{"formula": "Ga-Zn-O in the amorphous phase (Ga:Zn at. ratio 1:1)", "case": "Ga atom (bonded to 4 O; 3.20 Å from the defect) at an O vacancy (charge +2; the missing O was bonded to 2 Ga and 1 Zn; nearest metals Zn at 1.8 Å, Ga at 2.0 Å, Ga at 2.4 Å, Ga at 3.0 Å and Zn at 3.2 Å)", "xc": "LAK on r²SCAN geometries", "remark": "such values missed their lab check; a learned potential made the glass", "C_Q(⁷¹Ga) [MHz]": 22.4}